First-principles data

Crystal  Symmetry  Case  Functional  Result
cubic BAs  F-43m, cubic  substitutional Fe on the B site at the B-core 90° Shockley partial, Burgers vector 1/6⟨112⟩, line along ⟨110⟩, glide plane (111), core structure: glide set, with the double-period reconstruction, one defect per 13.5 Å of line  r2SCAN meta-GGA  nearest-neighbor distance of Fe at the dislocation core, charge state 0 2.26 Å; Loewdin partial charge of the iron atom at the dislocation core, for overall defect charge 0 0.79 e; Hirshfeld magnetic moment of Fe at the dislocation core in charge state 0 2.64 Bohr magnetons; lowest-energy site to core center distance (q = 0) 2.5 Å; excess Voronoi volume of its most stable site in the clean dislocation core, for charge state 0 7.9 %
cubic AlAs  F-43m, cubic  substitutional Fe on the Al site at the Al-core 90° Shockley partial, Burgers vector 1/6⟨112⟩, line along ⟨110⟩, glide plane (111), core structure: glide set, with the double-period reconstruction, one defect per 16.1 Å of line  r2SCAN meta-GGA  nearest-neighbour distance of Fe in the bulk, charge state -1 2.45 Å; net charge on the iron atom from Löwdin population analysis, for the bulk defect with total charge -1 0.98 e; Hirshfeld-projected atomic moment of iron in the bulk for defect charge -1 3.38 Bohr magnetons